According to rev-vdW-DF2, the transition-state structure for F diffusing into TiSi(210) (Si/Ti termination) (axes b < c < a, 1.0 F atoms/nm², between its most stable site up to 2.15 Å deep and that 2.15 to 4.3 Å deep) (remark: the saddle leads to a state with a displaced host atom) has a height of F above the clean surface's top atoms of -1.88 Å, a distance from F to the nearest Ti of 2.01 Å and a Bader charge of F of -0.85 e.
At the rev-vdW-DF2 level, the transition state of fluorine in-diffusion at the (110) surface of tungsten (θ_F = 10.5 nm⁻² (6 atoms/cell), least-bound adatom between its lowest on-surface minimum and its lowest subsurface minimum at depth ≤ 2.15 Å, rest of the adlayer still adsorbed) (remark: the saddle leads to a state with another adatom moved) shows a height of F above the clean surface's top atoms of -0.50 Å, a distance from F to the nearest W of 2.01 Å, a distance from F to the nearest F of 2.32 Å, a distance from F to the nearest other F of the layer of 2.32 Å and a Bader charge of F of -0.81 e.